Compound, Space group, Method, Energy of formation [eV/atom]
PtNiSi2, Pmn21, DFT (PBE), -0.56